Simulation summary

An oxygen interstitial in monoclinic ZrO2 (charge 0, on the O site with 3 Zr at 2.05 to 2.16 Å, atom: Zr with 8 O at 2.09 to 2.31 Å, 2.2 Å from the defect) was studied in HSE06 ΔSCF on r2SCAN geometries (remark: such values missed their lab check, which had only other elements), where its Zr 3d core-electron binding energy shift (ΔCEBE) relative to the pristine lattice equals 0.26 eV.

N on O's site in HfZrO4 [Pc] (polar orthorhombic phase, Hf and Zr in alternate (001) planes, charge -1, on the O site with 2 Hf at 2.12 to 2.24 Å and 2 Zr at 2.15 to 2.26 Å, atom: Zr with 6 O at 2.08 to 2.29 Å and 1 N at 2.10 Å, 2.1 Å from the defect) was studied in HSE06 ΔSCF on r2SCAN geometries (remark: such values missed their lab check, which had only other elements), where its Zr 3d core-electron binding energy shift (ΔCEBE) relative to the pristine lattice equals -0.75 eV.